First-principles data

the aqueous cleavage of the Si-Ge bond of SiF3-GeH3 (a cluster model of SiGe) by OH⁻, 3 further explicit waters, etchant at 1 mol/L, associative path; ωB97M-V/SMD//B3LYP-D4 (remark: this method missed its lab check); electronic energy of the fourth intermediate relative to the separated reactants (with the bond broken and a new group on the center): -116.2 kJ/mol; electronic energy of the fifth transition state relative to the separated reactants (H transfer): -108.9 kJ/mol; electronic energy of the product complex relative to the separated reactants: -236.5 kJ/mol